amorphous InGaZnO4 (cooled at 270 K/ps), Zn atom (bonded to 3 O; 2.86 Å from the defect) at interstitial H (charge -1; as H on metal; nearest metals In at 1.9 Å, In at 1.9 Å, Zn at 2.9 Å, Ga at 3.1 Å and Zn at 3.7 Å) / HSE06 on r²SCAN geometries (remark: such values missed their lab check; a learned potential made the glass; usually not the lowest form at this charge) / ⁶⁷Zn C_Q 48.3 MHz